Task: estimate the r²SCAN+DMFT at 600 K with no U on the anions, paramagnetic result for spinel LiO$_4$Ti$_2$ in Fd$\bar{3}$m (double counting: following, bands: r2scan, kelvin: 600, wavelength: 5000).
Answer: energy of the lowest plasmon by DMFT, for the best-conducting or the mean polarisation 1.46 eV

Q: What does r²SCAN+DMFT at 600 K with no U on the anions, paramagnetic give for In$_2$Ni$_2$O$_8$ScSn in C2/m (double counting: following, bands: r2scan, kelvin: 600, wavelength: 5000)?
A: The energy of the lowest plasmon by DMFT, for the best-conducting or the mean polarisation is 1.26 eV.